Calculated properties

In5GaP4As2 (space group P1) by DFT-PBEsol => mean electron mass 0.03 electron masses
BaHfAs2O8 (space group C2/m) by DFT-PBEsol (remark: doubtful) => mean electron mass 0.50 electron masses
Ca3SeC3 (space group Cmmm) by rSCAN => mean electron mass 0.41 electron masses
CdHgZn2Se4 (space group Amm2) by DFT-r2SCAN => mean electron mass 0.07 electron masses
InAl4P3Sb2 (space group R3m) by DFT-PBEsol (remark: doubtful) => mean electron mass 0.37 electron masses
LuGa3SiGe3O14 (space group C2/m) by DFT-PBEsol => mean electron mass 0.25 electron masses
Cs4PdPtH4 (space group Cmmm) by r2SCAN+SOC => mean electron mass 0.70 electron masses
Ca2ZnO2ClBr (space group I4mm) by DFT-r2SCAN (remark: doubtful) => mean electron mass 0.86 electron masses
Sc2AsPSe6Te2 (space group P1) by HLE16 => mean electron mass 0.64 electron masses
Rb4BiAsSb4 (space group Fmm2) by DFT-HSE06 => mean electron mass 0.74 electron masses
Al5As4Sb (space group I-4m2) by DFT-HSE06 (remark: doubtful) => mean electron mass 0.34 electron masses
Na4Be4AsP3 (space group Imm2) by DFT-r2SCAN (remark: doubtful) => mean electron mass 0.56 electron masses
KInP2S6 (space group Imm2) by vdW-DF3-opt1 (remark: doubtful) => mean electron mass 0.52 electron masses
SrAuF5 (space group P-1) by DFT-HSE06 (remark: doubtful) => mean electron mass 2.61 electron masses
CuAgB2S2Se2 (space group C2) by r2SCAN+D4 (remark: doubtful) => mean electron mass 0.52 electron masses
MgHgSn2P4 (space group I-4) by DFT-PBEsol => mean electron mass 0.05 electron masses
Li2GeSe3 (space group Imm2) by BLYP (remark: doubtful) => mean electron mass 0.38 electron masses
PbZnS2 (space group R-3m) by DFT-r2SCAN => mean electron mass 0.22 electron masses
In3Ga3As4P2 (space group P3m1) by TASK => mean electron mass 0.09 electron masses
GaAlPSb (space group Pmm2) by MS2 => mean electron mass 0.17 electron masses
NaZrO3 (space group C2/m) by r2SCAN+D3(BJ) => mean electron mass 1.42 electron masses
CsScTe2 (space group P63/mmc) by DFT-PBEsol => mean electron mass 0.53 electron masses
LiGaSSe (space group I212121) by r2SCAN+SOC => mean electron mass 0.32 electron masses
CaMgS2 (space group Cmcm) by TM => mean electron mass 0.57 electron masses
SrSc2O4 (strontium scandate) (space group C2/m) by r2SCAN+D3(BJ) => mean electron mass 1.87 electron masses
AgIn2PS2 (space group I-4m2) by rMGGAC => mean electron mass 0.17 electron masses
GaBNAs (space group P-6m2) by LDA (VWN) (remark: doubtful: the gap is so narrow that the bands may be inverted) => mean electron mass 0.10 electron masses
Ag3VS3Se (space group R3m) by DFT-r2SCAN (remark: doubtful) => mean electron mass 3.98 electron masses
In3Al2As5 (space group Imm2) by DFT (LDA) (remark: doubtful: the gap is so narrow that the bands may be inverted) => mean electron mass 0.03 electron masses
Rb2HfBr4I2 (space group C2/m) by mTASK (remark: doubtful) => mean electron mass 1.76 electron masses
SbInSe3 (space group R3c) by DFT (LDA) (remark: doubtful) => mean electron mass 0.51 electron masses
Ba2La2O2SeS2 (space group C2/m) by DFT-PBEsol => mean electron mass 0.72 electron masses